Calculations on SrCa2MgAu4 (R-3m) with PBEsol yield a density of states within about 0.4 eV of the Fermi level of 0.533 states/eV per atom.
Calculations on SbAs2Se6 (C2/c) with vdW-DF3-opt2 yield a computed band gap of 0.0 eV.
Calculations on Ge on the In site (GeIn) (site 2 of 2) in In2Al3BAs6 (Cm) (substitution level 1/6) with r²SCAN yield a substitution energy of 1.1 eV.
With r²SCAN, we obtain for a (110) slab of CuAl4 (I4/mmm) (4.0 Å thick film) a surface energy of 1.3 J/m2.